First-principles data

HSEsol predicts that cotunnite-type SrH2 (Pnma) has a net spin moment of 0.00 μB/atom.
DFT (r2SCAN) predicts that AgGaI4 (I-4) has a net spin moment of 0.00 μB/atom.
DFT (r2SCAN) predicts that Mg3Pt (P63/mmc) has a net spin moment of 0.00 μB/atom.
HSEsol predicts that Ga3PTe3 (Cm) has a net spin moment of 0.00 μB/atom.